formula & symmetry & system & functional & remark & result \\
\hline
GaAsP$_{2}$Te$_{6}$ & R3, rhombohedral & - & DFT (LDA) & - & formation energy 0.09 eV per atom \\
WTiO$_{4}$ & Cmmm, orthorhombic & uniaxial strain ε = +3.6% along [100] & CHGNet 0.3.0 (machine-learned potential) & doubtful: it relaxed to a cell whose proportions differ from the given one's by over 8% & volume 11.8 Å³ per atom \\
ReMo2WS8 & No. 8 & -3% uniaxial strain along [010] & GFN1-xTB (tight binding) & doubtful: it relaxed to a cell whose proportions differ from the given one's by over 8% & volume 17.2 Å³ per atom \\
Ga$_{3}$Al$_{3}$As$_{5}$Sb & P3m1, trigonal & (0001) biaxial strain, ε = +2% & PET-OMat-S (machine-learned potential) & - & volume 25.4 Å³ per atom \\